Simulation summary

rhombohedral Pd3Tl2S2 in No. 166 by HSE06 with spin-orbit coupling => computed electronic band gap 0.00 eV
trigonal Pb5Bi2S8 in No. 164, (0001) facet by r2SCAN => ionization potential (IP) 5.96 eV